[SCAN+rVV10] trigonal HfZr3Se6Te2 [P3m1], Sb at the Se position (site 2 of 6), sublattice concentration 1/24: density of electronic states g(E) within roughly 0.4 eV on either side of the Fermi level = 0.193 states/eV per atom
[MS-PBEl] tetragonal SrAgIn2Sn [I4mm]: density of electronic states g(E) within roughly 0.4 eV on either side of the Fermi level = 0.252 states/eV per atom
[DFT-PBEsol] monoclinic Ge6Si5C3 [Cm], neutral C-on-Ge antisite (site 3 of 6), supercell size: 28 atoms: density of electronic states g(E) within roughly 0.4 eV on either side of the Fermi level = 0.090 states/eV per atom
[N12] orthorhombic SrCaGaSi [Amm2]: density of electronic states g(E) within roughly 0.4 eV on either side of the Fermi level = 0.472 states/eV per atom
[r2SCAN+rVV10] D03 trimanganese silicide, Rh at the Si position, Rh doping level: 6.25% (remark: doubtful: the cells may be in different spin or electronic states, so their differences needn't come from the stated change): density of electronic states g(E) within roughly 0.4 eV on either side of the Fermi level = 0.646 states/eV per atom, spin polarization near the Fermi level = 32.01 %, total magnetization of the cell = 111.4 μ_B, maximum local spin moment = 3.230 μ_B
[r2SCAN+rVV10] ScRhNiSi3 [C2/m]: density of electronic states g(E) within roughly 0.4 eV on either side of the Fermi level = 0.349 states/eV per atom
[DFT (r2SCAN)] orthorhombic Sc4Sb3Se [Pmm2], Te at the Se position, sublattice concentration 1/4: density of electronic states g(E) within roughly 0.4 eV on either side of the Fermi level = 0.376 states/eV per atom
[DFT-PBEsol] tetragonal Ga3Bi [P4mm], Si at the Ga position (next to 4 Bi and 4 Ga), sublattice concentration 1/24: density of electronic states g(E) within roughly 0.4 eV on either side of the Fermi level = 0.442 states/eV per atom
[hybrid DFT (HSE06)] orthorhombic Pt5PdZn2 [Pbam]: density of electronic states g(E) within roughly 0.4 eV on either side of the Fermi level = 0.645 states/eV per atom
[r2SCAN+SOC] tetragonal BaPtGe3 [I4mm], Bi at the Ge position (5-fold site), sublattice concentration 1/15: density of electronic states g(E) within roughly 0.4 eV on either side of the Fermi level = 0.317 states/eV per atom
[hybrid DFT (HSE06)] tetragonal Sc4ZrCu [P4/mmm], Pt at the Cu position, sublattice concentration 1/4: density of electronic states g(E) within roughly 0.4 eV on either side of the Fermi level = 0.838 states/eV per atom
[r2SCAN-L] Cu2TiTe3, I at the Te position (next to 3 Cu and 2 Ti) in a sheet, I doping level: 8.33%: density of electronic states g(E) within roughly 0.4 eV on either side of the Fermi level = 0.480 states/eV per atom